Simulation summary

rVV10 predicts that Hf2TiS5Se in No. 8 has a hole eff. mass (directional harmonic avg.) of 0.633 m0.
HSE06 predicts that GaAl2N3 in No. 119 has an a-axis length of 3.121 Å, a c of 13.20 Å, a density ρ of 4.280 g cm⁻³, an average distance from each atom to its closest neighbor of 1.900 Å and a min. internuclear distance of 1.890 Å.
BEEF-vdW gives a neutral Si-on-P antisite defect (Si_P) in Hf6Si2P in No. 157 (54-atom supercell, referenced to the pure elements) (remark: doubtful: it includes the strain energy of another functional's geometry) a formation energy of 1.0 eV.
r2SCAN predicts that the Nb5Al3(101) surface in No. 140 (d_slab = 6.8 Å) has a density of states within about 0.2 eV of the Fermi energy of 0.823 states/eV per atom.
BLYP gives the InGa4PSb4(11-20) surface in No. 160 (d_slab = 6.4 Å) an ionization energy of 4.4 eV.
DD-r2SCANH gives orthorhombic BeSiN2 in No. 33 a calculated largest gap near EF of 7.547 eV and a calculated energy separation between the highest filled and lowest empty states of 7.547 eV.
SG4 predicts that a neutral vacancy on the Rh sublattice (V_Rh) in YRhGa in No. 62 (24-atom supercell, referenced to the pure elements) (remark: doubtful: it includes the strain energy of another functional's geometry) has a formation energy of 1.9 eV.
HSE06 gives the CaIrP(110) surface in No. 109 (d_slab = 11.7 Å) a density of states within about 0.2 eV of the Fermi energy of 0.262 states/eV per atom.
r2SCAN predicts that Na2LaSbTe3S in Pm has a density ρ of 4.749 g cm⁻³, an average distance from each atom to its closest neighbor of 2.934 Å, an a-axis length of 7.800 Å, a lattice constant b of 4.384 Å, a c of 7.879 Å and a β angle of the conventional unit cell of 110.5 degrees.
PET-OMat-S (machine-learned potential) predicts that Ca2Mg10Al3Ga in No. 5 has a Debye temperature from elastic constants of 310.3 K.
HISS predicts that substitutional Hf on the Sr site (Hf_Sr) (12-fold site) in Sr6ZnIn in No. 12 (on 1 of 24 sublattice sites) has a density of states within about 0.4 eV of the Fermi energy of 0.754 states/eV per atom.
r2SCAN gives N substituting for S (site 3 of 9) in a sheet of Hf3Zr2S9Te (1 in 18) (remark: doubtful) a workfunction of 6.4 eV.